| formula | symmetry | method | remark | ΔHf [eV per atom] |
|---|---|---|---|---|
| rhombohedral cadmium metastannate | R3c, #161 | DFT-r2SCAN | - | -1.63 |
| Zr5W | C2/m | PET-MAD-S 1.6 (machine-learned potential) | - | 0.09 |
| trigonal Ti3V3Al2C4 (titanium vanadium aluminum carbide) | P-3m1, #164 | DFT-PBEsol | - | -0.71 |
| rhombohedral Sc2SeTe | R-3m, #166 | DFT-PBEsol | - | -1.45 |
| orthorhombic intermetallic Pd5Hf | Cmmm, #65 | DFT-HSE06 | - | -0.78 |
| triclinic TlInBr2Cl | P1, #1 | DFT (LDA) | doubtful: it includes the strain energy of another functional's geometry | -1.01 |
| AgCuTlInSe4 | I-4 | DFT-PBEsol | - | -0.28 |
| tetragonal intermetallic Ti5Mo | P4/mmm, #123 | DFT-HSE06 | - | 0.09 |
| trigonal intermetallic AuCuAl | P3m1, #156 | DFT-r2SCAN | - | -0.17 |
| tetragonal intermetallic Pd3Al | I4/mmm, #139 | PET-OMAD-S (machine-learned potential) | - | -0.64 |
| rhombohedral Ca2AuN (calcium gold nitride) | R3m, #160 | optB88-vdW | doubtful: it includes the strain energy of another functional's geometry | -1.13 |
| VMo2 | C2/m | MS-B86bl | doubtful: it includes the strain energy of another functional's geometry | -0.13 |
| cubic intermetallic AgCu4Sn | F-43m, #216 | DFT-r2SCAN | - | 0.05 |
| orthorhombic intermetallic YZrZn2 | Amm2, #38 | BEEF-vdW | doubtful: it includes the strain energy of another functional's geometry | -0.20 |
| triclinic Mo2O2BrCl7 | P1, #1 | DFT (LDA) | doubtful: it includes the strain energy of another functional's geometry | -1.30 |
| ZrP | Fm-3m | DFT-HSE06 | doubtful: it includes the strain energy of another functional's geometry | -1.52 |
| Ga3AlNSbAs2 | Pm | SOGGA11 | - | -0.13 |
| trigonal intermetallic Hf2TiIr9 | P-3m1, #164 | DFT-PBEsol | - | -0.78 |
| monoclinic ZrPt3S3Se5 | Pm, #6 | HSE06+D3(BJ) | - | -0.73 |
| orthorhombic HfV2Si6 (hafnium vanadium silicide) | C222, #21 | DFT-HSE06 | - | -0.47 |
| MgAgZn2 | Cmmm | DFT-HSE06 | doubtful: it includes the strain energy of another functional's geometry | -0.03 |
| tetragonal KTlH2Cl4 | I422, #97 | PET-MAD-S 1.6 (machine-learned potential) | - | -1.16 |
| tetragonal La3FeSb (lanthanum iron antimonide) | P4mm, #99 | DFT (LDA) | - | -0.57 |
| HfZrCSe | R3m | GAM | - | -0.61 |
| rhombohedral In3B2As4Sb | R3m, #160 | PET-MAD-S 1.6 (machine-learned potential) | - | 0.15 |
| tetragonal intermetallic AlY2Sc | P4/mmm, #123 | DFT-PBEsol | - | -0.18 |
| YScTe | P4/nmm | DFT-PBEsol | - | -0.97 |
| monoclinic MoW3C4 (molybdenum tungsten carbide) | Cm, #8 | DFT-PBEsol | - | 0.29 |
| monoclinic SnGeSeTe | P21/m, #11 | r²SCAN+rVV10 | - | -0.19 |
| YCuSe2 | C2/m | DFT-PBEsol | - | -1.25 |
| hexagonal intermetallic AlHfZn4 | P6/mmm, #191 | rMS-RPBEl | doubtful: it includes the strain energy of another functional's geometry | -0.18 |
| KHI2 | R-3m | SevenNet-0 (machine-learned potential) | doubtful: it relaxed to a cell whose proportions differ from the given one's by over 8% | -0.82 |